Computed values

We ran PBEsol + Landauer transport on the Ni-decorated Σ5 (310)[001] symmetric tilt grain boundary in bcc Mo (substituting for Mo, 1.27 solute atoms per nm²) (remark: the same calculation in r2SCAN missed its lab check on pure metals' clean boundaries) and found that its solute-induced increase in specific grain boundary resistance is 0.095 fΩ m², its specific resistance is 0.732 fΩ m², its average electron reflection coefficient is 48.1 % and its Landauer G/A is 0.6570 ×10¹⁵ S/m².